DFT results

clean monoclinic HfO2(001) surface, surface Hf atom (bonded to 6 O, and to F of the adsorbate; 1.1 Å below the adsorbate-free surface's top heavy atom) beside reacted BF3 (split into BF2 (on Hf and O) and F (on Hf)), coverage 0.95 per nm² by r²SCAN on r²SCAN+rVV10 geometries (remark: the surface is metastable, as it has a lower form; other products may be lower) => ground-state partial charge on Hf from Bader analysis 2.66 e, atoms-in-molecules (AIM) charge on Hf with the core vacancy present and its charge counted 2.80 e
Hf adatom on free-standing 1L 1H-MoSe2 with a MoSe6 nanopore (one Mo and all six Se bonded to it absent), where it lands by r²SCAN+rVV10 => QTAIM charge of Hf 1.65 e, Hirshfeld spin population of Hf, N↑ − N↓ 0.02 μ_B, spin moment of the whole cell (N↑ − N↓) 2 μ_B, shortest hafnium–selenium distance 2.68 Å, shortest hafnium–molybdenum distance 3.06 Å